crystal  case  method  remark  core-level Al 2p3/2 binding-energy shift (relative to the substrate's own line) [eV]
clean α-Al2O3(0001)  surface Al atom (bonded to 3 O, and to C of the adsorbate; 0.7 Å above the adsorbate-free surface's top heavy atom) beside reacted SiMe3(OMe) (split into C3H9OSi (on Al and O) and CH3 (on Al)), 0.73 nm⁻² coverage  PBEsol ΔSCF on r2SCAN+rVV10 geometries  its lab check passed, but had no case like this; other products may be lower  -0.57